Computed values

elemental iron [Im3̄m], one chlorine atom captured by a single vacancy, ferromagnetic, equilibrium vacancy concentration, HCl and H₂ at 1 bar each, assuming no compound formation
functional: r2SCAN on rescaled RPBE geometries
remark: not checked against measurements; this functional tends to overestimate metals' moments
log10 of the chlorine solubility (atoms per host atom) at 100 °C: -37.4
log10 of the chlorine solubility (atoms per host atom) at 400 °C: -22.0
log10 of the chlorine solubility (atoms per host atom) at 800 °C: -14.8

HfC [Fm-3m], interstitial Cl, Cl takes a site of C and pushes that atom out, under 1 bar each of HCl and H2, if no compound forms
functional: RPBE on rescaled r2SCAN geometries
remark: not checked against measurements
log10 of the chlorine solubility (atoms per host atom) at 100 °C: -79.2
log10 of the chlorine solubility (atoms per host atom) at 400 °C: -45.7
log10 of the chlorine solubility (atoms per host atom) at 800 °C: -30.0

wolfram [Pm3̄n], one chlorine atom captured by a single vacancy, most stable of the inequivalent W sites, vacancies equilibrated, in 1 bar of Cl₂, assuming no compound precipitates
functional: r2SCAN+rVV10 on rescaled r2SCAN geometries
remark: not checked against measurements
log10 of the chlorine solubility (atoms per host atom) at 100 °C: -63.7
log10 of the chlorine solubility (atoms per host atom) at 400 °C: -37.1
log10 of the chlorine solubility (atoms per host atom) at 800 °C: -24.7

RuTi [Pm3̄m], chlorine interstitial, in equilibrium with Cl₂ at 1 bar, compound phases excluded
functional: PBEsol on rescaled r2SCAN geometries
remark: not checked against measurements
log10 of the chlorine solubility (atoms per host atom) at 100 °C: -69.9
log10 of the chlorine solubility (atoms per host atom) at 400 °C: -40.9
log10 of the chlorine solubility (atoms per host atom) at 800 °C: -27.4

dititanium nitride [P4₂/mnm], chlorine interstitial, Cl pushes one N aside and takes its lattice position, Cl₂ atmosphere at 1 bar, barring compound formation
functional: r2SCAN+rVV10 on rescaled r2SCAN geometries
remark: not checked against measurements; the lowest interstitial has a host atom off its site, which may take a high barrier to reach; in the undisturbed crystal it would dissolve less, bind to vacancies more strongly and perhaps move faster
log10 of the chlorine solubility (atoms per host atom) at 100 °C: -23.7
log10 of the chlorine solubility (atoms per host atom) at 400 °C: -15.2
log10 of the chlorine solubility (atoms per host atom) at 800 °C: -11.2

niobium subnitride [P3̄1m], chlorine interstitial, Cl kicks out one N and occupies its site, HCl and H₂ partial pressures of 1 bar each, neglecting compound formation
functional: PBEsol on rescaled r2SCAN geometries
remark: not checked against measurements; the lowest interstitial has a host atom off its site, which may take a high barrier to reach; in the undisturbed crystal it would dissolve less, bind to vacancies more strongly and perhaps move faster
log10 of the chlorine solubility (atoms per host atom) at 100 °C: -64.3
log10 of the chlorine solubility (atoms per host atom) at 400 °C: -38.0
log10 of the chlorine solubility (atoms per host atom) at 800 °C: -25.7

niobium diboride [P6/mmm], chlorine interstitial, in equilibrium with Cl₂ at 1 bar, compound phases excluded
functional: PBEsol on rescaled r2SCAN geometries
remark: not checked against measurements; the real crystal is probably full of vacancies, unlike this ideal one; the small cell strains the interstitial, raising its energy
log10 of the chlorine solubility (atoms per host atom) at 100 °C: -154.9
log10 of the chlorine solubility (atoms per host atom) at 400 °C: -88.1
log10 of the chlorine solubility (atoms per host atom) at 800 °C: -57.1

gold [Fm3̄m], one chlorine atom captured by a single vacancy, equilibrated vacancies, P_Cl₂ = 1 bar, provided no compound phase forms
functional: r2SCAN+rVV10 on rescaled r2SCAN geometries
remark: not checked against measurements
log10 of the chlorine solubility (atoms per host atom) at 100 °C: -15.7
log10 of the chlorine solubility (atoms per host atom) at 400 °C: -10.4
log10 of the chlorine solubility (atoms per host atom) at 800 °C: -7.9